Simulation summary

Q: What does ωB97M-V/SMD//B3LYP-D4 with no outer waters give for the aqueous conversion of [SnF3(OH)2(H2O)]⁻ (octahedral, singlet) to [SnF3(OH)2]⁻ (trigonal bipyramidal, singlet) (balanced by liquid water) (remark: not checked against measurements)?
A: The Gibbs energy change under standard-state conditions at 25 °C is 14.0 kJ/mol.

Q: What does PBE0-D3(BJ)/SMD//B3LYP-D4 with no outer waters give for the aqueous conversion of [VOF(H2O)4]⁺ (distorted octahedral, doublet) to [VOF(H2O)3]⁺ (square pyramidal, doublet) (reaction balanced with liquid water) (remark: not checked against measurements)?
A: The Gibbs energy change under standard-state conditions at 25 °C is 4.7 kJ/mol.

Task: estimate the ωB97M-V/SMD//B3LYP-D4 with no outer waters result for the aqueous conversion of [Ta(SO4)2(OH)(H2O)3] (dodecahedral, singlet, ligand bound by 4 sulfuryl O) to [Ta(SO4)2(OH)(H2O)4] (pentagonal bipyramidal, singlet, ligand bound by 2 sulfuryl O) (balanced by liquid water; ligand, in any protonation state: sulfate) (remark: not checked against measurements).
Answer: Gibbs energy change under standard-state conditions at 25 °C 14.2 kJ/mol

Q: What does PBE0-D3(BJ)/SMD//B3LYP-D4 with no outer waters give for the aqueous conversion of [In(C2H8N2)2(H2O)2]³⁺ (octahedral, singlet, ligand bound by 4 amine N) to [In(C2H8N2)(C2H9N2)(OH)(H2O)2]³⁺ (octahedral, singlet, ligand bound by 3 amine N, protonated at amine N) (balanced by liquid water; ligand, in any protonation state: ethylenediamine) (remark: not checked against measurements)?
A: The Gibbs energy change under standard-state conditions at 25 °C is 16.3 kJ/mol.

Task: estimate the PBE0-D3(BJ)/SMD//B3LYP-D4 with no outer waters result for the aqueous conversion of [Sr(C4H4O6)(H2O)7] (capped square antiprismatic, singlet, ligand bound by 2 carboxyl O, protonated at alcohol O ×2) to [Sr(C4H4O6)(H2O)6] (dodecahedral, singlet, ligand bound by 2 carboxyl O, protonated at alcohol O ×2) (balanced by liquid water; ligand, in any protonation state: L-tartrate) (remark: not checked against measurements).
Answer: Gibbs energy change under standard-state conditions at 25 °C -13.4 kJ/mol

Q: What does LC-ωPBE-D3(BJ)/SMD//B3LYP-D4 with no outer waters give for the aqueous conversion of [Ti(C2O4)(OH)(H2O)3]⁺ (distorted octahedral, singlet, ligand bound by 2 carboxyl O) to [Ti(C2O4)(OH)(H2O)4]⁺ (pentagonal bipyramidal, singlet, ligand bound by 2 carboxyl O) (balanced by liquid water; ligand, in any protonation state: oxalate) (remark: not checked against measurements)?
A: The Gibbs energy change under standard-state conditions at 25 °C is 17.3 kJ/mol.

Q: What does LC-ωPBE-D3(BJ)/SMD//B3LYP-D4 with no outer waters give for the aqueous conversion of [CoF5(H2O)]²⁻ (octahedral, singlet) to [CoF5]²⁻ (trigonal bipyramidal, quintet) (reaction balanced with liquid water) (remark: not checked against measurements; a species may have a lower form)?
A: The Gibbs energy change under standard-state conditions at 25 °C is -35.8 kJ/mol.

Q: What does ωB97M-V/SMD//B3LYP-D4 with no outer waters give for the aqueous conversion of [Mn(NH3)3(OH)(H2O)]⁺ (trigonal bipyramidal, sextet) to [Mn(NH3)3(OH)]⁺ (tetrahedral, sextet) (reaction balanced with liquid water) (remark: not checked against measurements)?
A: The Gibbs energy change under standard-state conditions at 25 °C is -0.6 kJ/mol.

Task: estimate the PBE0-D3(BJ)/SMD//B3LYP-D4 with no outer waters result for the aqueous conversion of [Fe(C6H4O2)2(H2O)2]⁻ (distorted octahedral, sextet, ligand bound by 4 phenolic O) to [Fe(C6H4O2)2(H2O)]⁻ (trigonal bipyramidal, sextet, ligand bound by 4 phenolic O) (balanced by liquid water; ligand, in any protonation state: catecholate) (remark: not checked against measurements).
Answer: Gibbs energy change under standard-state conditions at 25 °C 2.7 kJ/mol

Task: estimate the ωB97M-V/SMD//B3LYP-D4 with no outer waters result for the aqueous conversion of [BaF(OH)(H2O)7] (distorted tricapped trigonal prismatic, singlet) to [BaF(OH)(H2O)6] (square antiprismatic, singlet) (balanced by liquid water) (remark: not checked against measurements).
Answer: Gibbs energy change under standard-state conditions at 25 °C -17.2 kJ/mol

Q: What does PBE0-D3(BJ)/SMD//B3LYP-D4 with no outer waters give for the aqueous conversion of [Mn(HO2)2(H2O2)(OH)(H2O)2] (octahedral, quintet, ligand bound by 2 O and 1 OH, protonated at O ×3 and coordinated O) to [Mn(HO2)3(H2O)3] (octahedral, quintet, ligand bound by 3 O, protonated at O ×3) (balanced by liquid water; ligand, in any protonation state: peroxide) (remark: not checked against measurements)?
A: The Gibbs energy change under standard-state conditions at 25 °C is -3.8 kJ/mol.

Q: What does LC-ωPBE-D3(BJ)/SMD//B3LYP-D4 with no outer waters give for the aqueous conversion of [Fe(NH3)3(H2O)3]³⁺ (octahedral, sextet) to [Fe(NH3)3(H2O)4]³⁺ (capped octahedral, sextet) (reaction balanced with liquid water) (remark: not checked against measurements)?
A: The Gibbs energy change under standard-state conditions at 25 °C is 50.0 kJ/mol.

Task: estimate the PBE0-D3(BJ)/SMD//B3LYP-D4 with no outer waters result for the aqueous conversion of [As(OH)2(H2O)]⁺ (trigonal pyramidal, singlet) to [As(OH)2(H2O)2]⁺ (seesaw, singlet) (reaction balanced with liquid water) (remark: not checked against measurements).
Answer: Gibbs energy change under standard-state conditions at 25 °C 3.8 kJ/mol

Q: What does PBE0-D3(BJ)/SMD//B3LYP-D4 with no outer waters give for the aqueous conversion of [La(H3SiO4)(H2O)7]²⁺ (square antiprismatic, singlet, ligand bound by 1 O, protonated at O ×3) to [La(H3SiO4)(H2O)5]²⁺ (octahedral, singlet, ligand bound by 1 O, protonated at O ×3) (balanced by liquid water; ligand, in any protonation state: silicate) (remark: not checked against measurements)?
A: The Gibbs energy change under standard-state conditions at 25 °C is 9.2 kJ/mol.

Task: estimate the LC-ωPBE-D3(BJ)/SMD//B3LYP-D4 with no outer waters result for the aqueous conversion of [Ga(C10H12N2O8)]⁻ (distorted octahedral, singlet, ligand bound by 2 amine N and 4 carboxyl O) to [Ga(C10H12N2O8)(H2O)]⁻ (octahedral, singlet, ligand bound by 2 amine N and 3 carboxyl O) (balanced by liquid water; ligand, in any protonation state: ethylenediaminetetraacetate) (remark: not checked against measurements).
Answer: Gibbs energy change under standard-state conditions at 25 °C 28.9 kJ/mol

Q: What does ωB97M-V/SMD//B3LYP-D4 with no outer waters give for the aqueous conversion of [Hf(C6H5O2)(OH)(H2O)5]²⁺ (dodecahedral, singlet, ligand bound by 1 phenolic O and 1 phenolic OH, protonated at coordinated phenolic O) to [Hf(C6H4O2)(H2O)5]²⁺ (capped trigonal prismatic, singlet, ligand bound by 2 phenolic O) (balanced by liquid water; ligand, in any protonation state: catecholate) (remark: not checked against measurements)?
A: The Gibbs energy change under standard-state conditions at 25 °C is -8.2 kJ/mol.